With r²SCAN, we obtain for Nb4O9(O2) (P1, #1) a net magnetic moment μ of 0.00 μB/atom.